Calculations on an O atom (bonded to 3 Ga; 3.38 Å from the defect) at an O vacancy (charge +2; the missing O was bonded to 1 In and 2 Ga; nearest metals Ga at 2.0 Å, Ga at 2.3 Å, In at 2.5 Å, Ga at 2.9 Å and Ga at 3.1 Å) in amorphous In-Ga-O with In:Ga = 1:2 with DFT-r2SCAN (remark: not checked against measurements; a learned potential made the glass; without the cell's charged background, about 0.2 eV higher per unit of positive charge; with the core hole its sign may differ) yield an initial-state O 1s core-level binding energy shift relative to the O average in the defect-free film of 0.56 eV and an O 1s BE shift (initial state only, same atom, defective minus pristine) of 0.15 eV.
Calculations on an O atom (bonded to 1 In and 2 Ga; 3.32 Å from the defect) at an O vacancy (charge 0; the missing O was bonded to 1 In and 2 Ga; nearest metals In at 1.5 Å, Ga at 1.8 Å, Ga at 2.5 Å, Ga at 3.0 Å and Ga at 3.6 Å) in amorphous In-Ga-O with In:Ga = 1:1 with DFT-r2SCAN (remark: not checked against measurements; a learned potential made the glass; with the core hole its sign may differ) yield an initial-state O 1s core-level binding energy shift relative to the O average in the defect-free film of 0.17 eV and an O 1s BE shift (initial state only, same atom, defective minus pristine) of -0.06 eV.
Calculations on an O atom (bonded to 2 In and 1 Ga; to 2 In and 2 Ga without the defect; 2.94 Å from the defect) at an O vacancy holding one H (charge +1; as H on metal; the missing O was bonded to 1 In, 2 Ga and 1 Zn; nearest metals Ga at 1.8 Å, In at 2.3 Å, Ga at 2.8 Å, Zn at 2.9 Å and Zn at 3.2 Å) in amorphous phase of In-Ga-Zn-O with 1:4:1 cation stoichiometry with DFT-r2SCAN (remark: not checked against measurements; a learned potential made the glass; without the cell's charged background, about 0.2 eV higher per unit of positive charge; with the core hole its sign may differ) yield an initial-state O 1s core-level binding energy shift relative to the O average in the defect-free film of -0.31 eV and an O 1s BE shift (initial state only, same atom, defective minus pristine) of -0.38 eV.
Calculations on an O atom (bonded to 1 In and 3 Zn; 3.27 Å from the defect) at interstitial H (charge +1; as a hydroxyl; nearest metals Zn at 2.3 Å, Zn at 2.4 Å, In at 2.7 Å, Zn at 2.9 Å and Zn at 3.2 Å) in amorphous In-Zn-O with In:Zn = 1:3 with DFT-r2SCAN (remark: not checked against measurements; a learned potential made the glass; includes a lasting rearrangement of the glass; without the cell's charged background, about 0.2 eV higher per unit of positive charge; with the core hole its sign may differ) yield an initial-state O 1s core-level binding energy shift relative to the O average in the defect-free film of -0.22 eV and an O 1s BE shift (initial state only, same atom, defective minus pristine) of -0.03 eV.
Calculations on an O atom (neighbours Ga at 1.88 Å (which has 4 O), In at 2.05 Å (5 O), In at 2.36 Å (7 O), In at 2.44 Å (6 O); 2.31 Å from the defect) at an O vacancy (charge +2; the missing O was bonded to 3 In and 1 Ga; nearest metals In at 2.4 Å, In at 2.4 Å, In at 2.5 Å, Ga at 2.6 Å and Ga at 2.6 Å) in amorphous In-Ga-Zn oxide (In:Ga:Zn = 2:3:1) with DFT-r2SCAN (remark: not checked against measurements; a learned potential made the glass; includes a lasting rearrangement of the glass; without the cell's charged background, about 0.2 eV higher per unit of positive charge; with the core hole its sign may differ) yield an initial-state O 1s core-level binding energy shift relative to the O average in the defect-free film of 0.41 eV and an O 1s BE shift (initial state only, same atom, defective minus pristine) of 0.89 eV.
With DFT-r2SCAN, we obtain for an O atom (bonded to 2 In and 1 Ga; 3.24 Å from the defect) at an O vacancy with one H 3.6 Å away (charge -1; as H on metal; the missing O was bonded to 1 In, 2 Ga and 1 Zn; the metals nearest to the vacant site are Ga at 1.3 Å, In at 1.7 Å, Zn at 2.7 Å, Ga at 3.1 Å and Zn at 3.3 Å) in amorphous phase of In-Ga-Zn-O with 2:1:3 cation stoichiometry (remark: not checked against measurements; a learned potential made the glass; metals trap two of the electrons, and in HSE06 such forms are almost never as stable as charge +1; without the cell's charged background, about 0.2 eV higher per unit of positive charge; with the core hole its sign may differ) an initial-state O 1s core-level binding energy shift relative to the O average in the defect-free film of 0.29 eV and an O 1s BE shift (initial state only, same atom, defective minus pristine) of -0.19 eV.
Calculations on an O atom (neighbours Zn at 1.93 Å (which has 4 O), Ga at 1.95 Å (4 O), Zn at 2.07 Å (4 O), Zn at 2.16 Å (4 O)) in amorphous Ga-Zn-O with Ga:Zn = 1:1 (quenched sample no. 8, free of defects) with DFT-r2SCAN (remark: not checked against measurements; a learned potential made the glass) yield an initial-state O 1s core-level binding energy shift relative to the O average in the defect-free film of 0.32 eV.
With DFT-r2SCAN, we obtain for an O atom (bonded to 1 In and 3 Zn; 3.92 Å from the defect) at interstitial H (charge -1; as a hydroxyl; nearest metals Zn at 2.5 Å, Zn at 2.7 Å, In at 2.8 Å, In at 2.8 Å and In at 2.9 Å) in amorphous In-Zn-O with In:Zn = 5:1 (remark: not checked against measurements; a learned potential made the glass; it may ionize in a larger cell; metals trap two of the electrons, and in HSE06 such forms are almost never as stable as charge +1; without the cell's charged background, about 0.2 eV higher per unit of positive charge; with the core hole its sign may differ) an initial-state O 1s core-level binding energy shift relative to the O average in the defect-free film of 0.29 eV and an O 1s BE shift (initial state only, same atom, defective minus pristine) of 0.01 eV.
With DFT-r2SCAN, we obtain for an O atom (bonded to 3 Ga; 3.99 Å from the defect) at an O vacancy (charge 0; the missing O was bonded to 3 Ga and 1 Zn; nearest metals Ga at 1.6 Å, Ga at 1.8 Å, Ga at 2.1 Å, Zn at 2.7 Å and Ga at 3.5 Å) in amorphous Ga-Zn-O with Ga:Zn = 5:1 (remark: not checked against measurements; a learned potential made the glass; with the core hole its sign may differ) an initial-state O 1s core-level binding energy shift relative to the O average in the defect-free film of 0.26 eV and an O 1s BE shift (initial state only, same atom, defective minus pristine) of 0.14 eV.